Sc3CdN (Pm-3m, cubic) by r2SCAN -> ρ 4.91 g/cc, cohesive energy 4.71 eV per atom, total density of states (TDOS) at EF 0.16 per eV per atom
Rb5Co2F12 (P4/m, tetragonal) by r²SCAN+U -> theoretical direct band gap 1.08 eV